At the ωB97M-V//r2SCAN+rVV10 level, the etch step (*O)3SiF + HCl(g) → (*O)2SiClF + *OH (HCl breaking the Si-O back bond) on a-SiO2, surface OH number density = 4.1 per nm² (at a site where one Si atom starts bonded to F at 1.58, O at 1.60, O at 1.61, O at 1.63 Å, 1.45 nm² cell) (remark: r2SCAN+rVV10 missed its lab check on barriers; one patch of a glass that a learned potential made; one site of one small amorphous model; the reference surface relaxed to a lower form; the surface is metastable, as it has a lower form) shows an activation barrier (from the adsorbed state) of 1.34 eV, a transition-state energy (relative to the separated reactants) of 1.08 eV and a reverse barrier of 1.75 eV. According to ωB97M-V//r2SCAN+rVV10 with a CCSD(T) cluster correction, the etch step (*Si)3SiH + H2O(g) + NH3(g) → (*Si)3Si(OH) + H2(g) + NH3(g) (H2O replacing H, with NH3 as the proton's relay) on Si(111) with one H bonded to every outermost Si atom (1.15 nm² cell) (remark: r2SCAN+rVV10 missed its lab check on barriers; a higher saddle may lie on the way; the saddle covers only part of the step) has an activation barrier (from the adsorbed state) of 1.11 eV, a transition-state energy (relative to the separated reactants) of 0.60 eV and a reverse barrier (from the adsorbed products) of 1.36 eV.